At the HSE06 on r2SCAN geometries level, an In atom (bonded to 5 O; 3.80 Å from the defect) at an O vacancy holding one H (charge -1; as H on metal; the missing O was bonded to 1 In, 1 Ga and 1 Zn; nearest metals Zn at 1.6 Å, Ga at 2.0 Å, In at 2.5 Å, Ga at 3.2 Å and Zn at 3.7 Å) in low-density a-InGaZnO<sub>4</sub> (ρ = 4.75 g/cm³) (remark: such values missed their lab check, which had only other elements; a learned potential made the glass; metals trap two of the electrons, and in HSE06 such forms are almost never as stable as charge +1) shows a ¹¹⁵In C_Q of 265 MHz.